First-principles data

wurtzite GaN [P63mc], Fe on Ga's site next to O on N's site, charge 0, spin 2, about Cs symmetry, nucleus: Ga with 4 N at 1.90 to 1.96 Å, 3.28 Å from the atom with the most spin by DD-PBE0 on HSE06 geometries -> ⁶⁹Ga nuclear quadrupole coupling eQV_zz/h -14.8 MHz, N↑ − N↓ in the atom's Voronoi cell 0.002 electrons